At the HSE06 (relaxed in HSE06) + transition-state theory with r2SCAN prefactors level, H at an interstitial site in low-density amorphous InGaZnO₄, ρ = 4.75 g cm⁻³ (168-atom supercell, sample 2) (remark: a learned potential made the glass; the activation energy is too high, to judge by measurements) shows a log₁₀ Dq (cm² s⁻¹), q = +1, at 100 °C of -23.3.